Q: What does DFT (r2SCAN) give for an In atom (bonded to 6 O; 3.13 Å from the defect) at interstitial H (charge -1; as a hydroxyl; nearest metals Ga at 2.3 Å, Zn at 2.5 Å, Zn at 2.6 Å, In at 3.0 Å and Zn at 3.1 Å) in a-InGaZnO<sub>4</sub> cooled at a rate of 3 × 10¹² K/s (remark: not checked against measurements; a learned potential made the glass; it may ionize in a larger cell; metals trap two of the electrons, and in HSE06 such forms are almost never as stable as charge +1; without the cell's charged background, about 0.2 eV higher per unit of positive charge; with the core hole its sign may differ)?
A: The initial-state indium 1s core-electron binding energy minus its mean value in the film without defects is -0.14 eV and the In 1s binding energy shift in the initial-state approximation, relative to the same atom without the defect is -0.39 eV.

Task: estimate the DFT (r2SCAN) result for an In atom (with a share of the trapped electrons; neighbours O at 2.09, 2.10 and 2.13 Å; nearest metal Zn at 2.59 Å; 1.66 Å from the defect) at an O vacancy (charge 0; the missing O was bonded to 1 In and 2 Zn; nearest metals In at 1.7 Å, Zn at 1.7 Å, Zn at 2.6 Å, In at 3.5 Å and In at 3.6 Å) in amorphous InZnO_x (In/Zn = 5/1) (remark: not checked against measurements; a learned potential made the glass; with the core hole its sign may differ).
Answer: initial-state indium 1s core-electron binding energy minus its mean value in the film without defects -0.15 eV and In 1s binding energy shift in the initial-state approximation, relative to the same atom without the defect 0.37 eV

Q: What does DFT (r2SCAN) give for an In atom (bonded to 7 O; to 6 O without the defect; 3.57 Å from the defect) at interstitial H (charge -1; as a hydroxyl; nearest metals Ga at 2.4 Å, In at 2.8 Å, In at 3.0 Å, In at 3.1 Å and In at 3.1 Å) in amorphous phase of In-Ga-Zn-O with 10:1:1 cation stoichiometry (remark: not checked against measurements; a learned potential made the glass; metals trap two of the electrons, and in HSE06 such forms are almost never as stable as charge +1; includes a lasting rearrangement of the glass; without the cell's charged background, about 0.2 eV higher per unit of positive charge; with the core hole its sign may differ)?
A: The initial-state indium 1s core-electron binding energy minus its mean value in the film without defects is -0.21 eV and the In 1s binding energy shift in the initial-state approximation, relative to the same atom without the defect is -0.03 eV.

Task: estimate the DFT (r2SCAN) result for an In atom (bonded to 5 O; 3.15 Å from the defect) at an O vacancy (charge +2; the missing O was bonded to 3 In; nearest metals In at 2.6 Å, In at 2.6 Å, In at 2.7 Å, In at 3.1 Å and In at 3.5 Å) in amorphous phase of In-Ga-Zn-O with 3:1:1 cation stoichiometry (remark: not checked against measurements; a learned potential made the glass; without the cell's charged background, about 0.2 eV higher per unit of positive charge; with the core hole its sign may differ).
Answer: initial-state indium 1s core-electron binding energy minus its mean value in the film without defects 0.22 eV and In 1s binding energy shift in the initial-state approximation, relative to the same atom without the defect 0.04 eV

Q: What does DFT (r2SCAN) give for an In atom (with a share of the trapped electrons; neighbours O at 2.08, 2.11 and 2.26 Å; nearest metal Ga at 2.65 Å; 3.22 Å from the defect) at interstitial H (charge -1; as a hydroxyl; nearest metals Ga at 2.5 Å, Ga at 2.5 Å, Ga at 2.5 Å, In at 2.5 Å and Ga at 3.1 Å) in amorphous InGaO_x (In/Ga = 1/1) (remark: not checked against measurements; a learned potential made the glass; metals trap two of the electrons, and in HSE06 such forms are almost never as stable as charge +1; includes a lasting rearrangement of the glass; without the cell's charged background, about 0.2 eV higher per unit of positive charge; with the core hole its sign may differ)?
A: The initial-state indium 1s core-electron binding energy minus its mean value in the film without defects is 0.14 eV and the In 1s binding energy shift in the initial-state approximation, relative to the same atom without the defect is 0.37 eV.

Task: estimate the DFT (r2SCAN) result for an In atom (with a share of the trapped electrons; neighbours O at 2.10, 2.30, 2.37 and 2.59 Å; nearest metal In at 2.76 Å; 1.81 Å from the defect) at an O vacancy (charge 0; the missing O was bonded to 3 In; nearest metals In at 1.8 Å, In at 2.0 Å, In at 2.6 Å, Ga at 3.4 Å and Ga at 4.0 Å) in amorphous phase of In-Ga-Zn-O with 1:2:1 cation stoichiometry (remark: not checked against measurements; a learned potential made the glass; includes a lasting rearrangement of the glass; with the core hole its sign may differ).
Answer: initial-state indium 1s core-electron binding energy minus its mean value in the film without defects 0.20 eV and In 1s binding energy shift in the initial-state approximation, relative to the same atom without the defect 0.08 eV

Task: estimate the DFT (r2SCAN) result for an In atom (bonded to 6 O; 2.84 Å from the defect) at interstitial H (charge -1; as H on metal; nearest metals In at 1.9 Å, In at 2.0 Å, In at 2.8 Å, In at 2.8 Å and In at 3.1 Å) in a-In<sub>2</sub>O<sub>3</sub> (remark: not checked against measurements; a learned potential made the glass; usually not the lowest form at this charge; includes a lasting rearrangement of the glass; without the cell's charged background, about 0.2 eV higher per unit of positive charge; with the core hole its sign may differ).
Answer: initial-state indium 1s core-electron binding energy minus its mean value in the film without defects -0.12 eV and In 1s binding energy shift in the initial-state approximation, relative to the same atom without the defect 0.01 eV

Task: estimate the DFT (r2SCAN) result for an In atom (bonded to 6 O; 3.35 Å from the defect) at interstitial H (charge +1; as a hydroxyl; nearest metals In at 2.6 Å, Zn at 2.6 Å, In at 2.6 Å, In at 2.6 Å and In at 2.7 Å) in amorphous phase of In-Ga-Zn-O with 5:1:3 cation stoichiometry (remark: not checked against measurements; a learned potential made the glass; without the cell's charged background, about 0.2 eV higher per unit of positive charge; with the core hole its sign may differ).
Answer: initial-state indium 1s core-electron binding energy minus its mean value in the film without defects 0.37 eV and In 1s binding energy shift in the initial-state approximation, relative to the same atom without the defect 0.10 eV

Task: estimate the DFT (r2SCAN) result for an In atom (bonded to 6 O; 3.05 Å from the defect) at interstitial H (charge -1; as H on metal; nearest metals In at 1.8 Å, Zn at 2.1 Å, In at 2.6 Å, Zn at 2.8 Å and In at 3.0 Å) in amorphous phase of In-Ga-Zn-O with 4:1:1 cation stoichiometry (remark: not checked against measurements; a learned potential made the glass; usually not the lowest form at this charge; without the cell's charged background, about 0.2 eV higher per unit of positive charge; with the core hole its sign may differ).
Answer: initial-state indium 1s core-electron binding energy minus its mean value in the film without defects 0.55 eV and In 1s binding energy shift in the initial-state approximation, relative to the same atom without the defect -0.04 eV

Task: estimate the DFT (r2SCAN) result for an In atom (bonded to 5 O; 3.72 Å from the defect) at an O vacancy holding one H (charge +1; as H on metal; the missing O was bonded to 3 In and 1 Ga; nearest metals In at 2.0 Å, Ga at 2.0 Å, In at 2.7 Å, In at 3.3 Å and Ga at 3.6 Å) in amorphous phase of In-Ga-Zn-O with 2:1:1 cation stoichiometry (remark: not checked against measurements; a learned potential made the glass; without the cell's charged background, about 0.2 eV higher per unit of positive charge; with the core hole its sign may differ).
Answer: initial-state indium 1s core-electron binding energy minus its mean value in the film without defects -0.66 eV and In 1s binding energy shift in the initial-state approximation, relative to the same atom without the defect -0.01 eV

Task: estimate the DFT (r2SCAN) result for an In atom (with a share of the trapped electrons; neighbours O at 2.11, 2.23, 2.24, 2.32 and 2.32 Å; nearest metal In at 2.86 Å; 3.62 Å from the defect) at an O vacancy holding one H (charge -1; as H on metal; the missing O was bonded to 1 In and 2 Zn; nearest metals Zn at 1.9 Å, Zn at 2.3 Å, Zn at 2.9 Å, In at 2.9 Å and Zn at 3.3 Å) in amorphous phase of In-Ga-Zn-O with 1:1:2 cation stoichiometry (remark: not checked against measurements; a learned potential made the glass; it may ionize in a larger cell; metals trap two of the electrons, and in HSE06 such forms are almost never as stable as charge +1; includes a lasting rearrangement of the glass; without the cell's charged background, about 0.2 eV higher per unit of positive charge; with the core hole its sign may differ).
Answer: initial-state indium 1s core-electron binding energy minus its mean value in the film without defects 0.01 eV and In 1s binding energy shift in the initial-state approximation, relative to the same atom without the defect 0.03 eV

Q: What does DFT (r2SCAN) give for an In atom (bonded to 6 O; 2.60 Å from the defect) at interstitial H (charge +1; as a hydroxyl; nearest metals In at 2.6 Å, In at 2.6 Å, In at 2.7 Å, Ga at 2.8 Å and Ga at 2.9 Å) in amorphous phase of In-Ga-Zn-O with 3:1:2 cation stoichiometry (remark: not checked against measurements; a learned potential made the glass; without the cell's charged background, about 0.2 eV higher per unit of positive charge; with the core hole its sign may differ)?
A: The initial-state indium 1s core-electron binding energy minus its mean value in the film without defects is 0.14 eV and the In 1s binding energy shift in the initial-state approximation, relative to the same atom without the defect is 0.17 eV.

Q: What does DFT (r2SCAN) give for an In atom (bonded to 5 O; 3.72 Å from the defect) at an O vacancy holding two H (charge +2; as one H on metal and a hydroxyl; the missing O was bonded to 1 In and 3 Zn; nearest metals Zn at 1.9 Å, Zn at 1.9 Å, In at 2.4 Å, Zn at 2.5 Å and Zn at 3.0 Å) in amorphous In-Zn oxide (In:Zn = 1:3) (remark: not checked against measurements; a learned potential made the glass; without the cell's charged background, about 0.2 eV higher per unit of positive charge; with the core hole its sign may differ)?
A: The initial-state indium 1s core-electron binding energy minus its mean value in the film without defects is 0.15 eV and the In 1s binding energy shift in the initial-state approximation, relative to the same atom without the defect is -0.07 eV.

Task: estimate the DFT (r2SCAN) result for an In atom (bonded to 5 O; to 6 O without the defect; 2.47 Å from the defect) at an O vacancy (charge +2; the missing O was bonded to 2 In, 1 Ga and 1 Zn; nearest metals Ga at 2.0 Å, In at 2.1 Å, In at 2.5 Å, Zn at 2.6 Å and Zn at 3.2 Å) in amorphous In-Ga-Zn oxide (In:Ga:Zn = 4:2:3) (remark: not checked against measurements; a learned potential made the glass; without the cell's charged background, about 0.2 eV higher per unit of positive charge; with the core hole its sign may differ).
Answer: initial-state indium 1s core-electron binding energy minus its mean value in the film without defects -0.43 eV and In 1s binding energy shift in the initial-state approximation, relative to the same atom without the defect 0.35 eV

Task: estimate the DFT (r2SCAN) result for an In atom (bonded to 6 O; 3.96 Å from the defect) at an O vacancy (charge +2; the missing O was bonded to 2 In and 1 Ga; nearest metals In at 2.1 Å, Ga at 2.4 Å, In at 2.8 Å, In at 3.1 Å and In at 3.5 Å) in amorphous InGaO_x (In/Ga = 3/1) (remark: not checked against measurements; a learned potential made the glass; includes a lasting rearrangement of the glass; without the cell's charged background, about 0.2 eV higher per unit of positive charge; with the core hole its sign may differ).
Answer: initial-state indium 1s core-electron binding energy minus its mean value in the film without defects -0.04 eV and In 1s binding energy shift in the initial-state approximation, relative to the same atom without the defect -0.12 eV

Task: estimate the DFT (r2SCAN) result for an In atom (bonded to 5 O; 3.04 Å from the defect) at an O vacancy holding one H (charge +1; as H on metal; the missing O was bonded to 3 Ga; nearest metals Ga at 1.9 Å, Ga at 2.1 Å, Ga at 2.3 Å, In at 3.0 Å and Ga at 3.4 Å) in amorphous In-Ga oxide (In:Ga = 1:5) (remark: not checked against measurements; a learned potential made the glass; without the cell's charged background, about 0.2 eV higher per unit of positive charge; with the core hole its sign may differ).
Answer: initial-state indium 1s core-electron binding energy minus its mean value in the film without defects 0.51 eV and In 1s binding energy shift in the initial-state approximation, relative to the same atom without the defect 0.19 eV